According to r2SCAN meta-GGA, YIn2SbTe6 (space group Pm, #6) has a conduction-band effective mass of 0.50 m₀.
At the DFT (PBEsol) level, RbSr2TlI6 (space group R3, #146) shows a conduction-band effective mass of 0.90 m₀.
At the r2SCAN meta-GGA level, Fr2LuAgI2Br4 (space group I4/mmm) shows a conduction-band effective mass of 0.27 m₀.
At the r2SCAN+D3(BJ) level, Rb5CuSb2 (space group R-3m) shows a conduction-band effective mass of 0.21 m₀.
At the r2SCAN meta-GGA level, YAuO2 (space group R-3m, #166) shows a conduction-band effective mass of 0.42 m₀.
According to MGGAC, Ag2ZnSiO4 (space group I-4, #82) has a conduction-band effective mass of 0.34 m₀.
According to AM05+U, Mg2CdZn2Te5 (space group I-4m2, #119) has a conduction-band effective mass of 0.13 m₀.
According to r2SCAN meta-GGA, GaAl5P3Sb3 (space group Pmm2, #25) has a conduction-band effective mass of 0.34 m₀.
At the SCAN level, CdZn2S3 (space group I-4m2) (+2.25% biaxial strain in the (001) plane, other dimensions held) shows a conduction-band effective mass of 0.17 m₀.
At the rVV10 level, Sb4SSe3Te2 (space group R3m, #160) (remark: doubtful: the gap is so narrow that the bands may be inverted) shows a conduction-band effective mass of 0.39 m₀.
At the r2SCAN meta-GGA level, Sn2F3Cl (space group Cmcm) shows a conduction-band effective mass of 0.56 m₀.
At the PBEsol+D3(BJ) level, HgZn3S3Se (space group R3m, #160) shows a conduction-band effective mass of 0.11 m₀.
According to DFT (PBEsol), Pb2CdSTe2 (space group P-3m1, #164) (remark: doubtful: the gap is so narrow that the bands may be inverted) has a conduction-band effective mass of 0.19 m₀.
At the mTASK level, Na4AuI2Cl (space group P2/m) shows a conduction-band effective mass of 0.46 m₀.
At the r2SCAN-L level, Cs2AgRhF6 (space group Fm-3m, #225) shows a conduction-band effective mass of 1.02 m₀.
At the r2SCAN+D3(BJ) level, KNa2Sc3Se6 (space group Cm) (remark: doubtful) shows a conduction-band effective mass of 0.86 m₀.